| Crystal | Symmetry | Method | Remark | E_f [eV per atom] |
|---|---|---|---|---|
| ZrTaC2 | Fd-3m, #227 | DFT-PBEsol | - | -0.9 |
| PbZrO3 | P4mm | DFT-PBE | - | -2.5 |
| CuCo4Ni3 | P-4m2, #115 | PET-OMat-S (machine-learned potential) | - | 0.0 |
| K4PbCTe | R3m | PBE+D3 | doubtful: it includes the strain energy of another functional's geometry | 0.0 |
| CaFe2O4-type CaCo2O4 | - | DFT (LDA) | doubtful: it includes the strain energy of another functional's geometry | -2.0 |
| InGaAlP3 | P3m1 | PET-MAD-S 1.6 (machine-learned potential) | - | -0.5 |
| BiTaSe4 | Cmmm, #65 | r2SCAN+SOC | doubtful: it includes the strain energy of another functional's geometry | -0.4 |
| TaSi3CGe3 | Cm, #8 | PET-MAD-S 1.6 (machine-learned potential) | - | 0.4 |
| ordered CdS0.25Se0.25Te0.5 | R3m, #160 | WC | doubtful: it includes the strain energy of another functional's geometry | -0.4 |
| TaTi3Si2Ge2 | Pmmm, #47 | BLYP | - | -0.2 |
| HfCoPdSi2 | Cmme, #67 | SCAN | doubtful: it includes the strain energy of another functional's geometry | -0.7 |
| LaBiTi2O6 | R32 | MACE-MPA-0 (machine-learned potential) | - | -2.8 |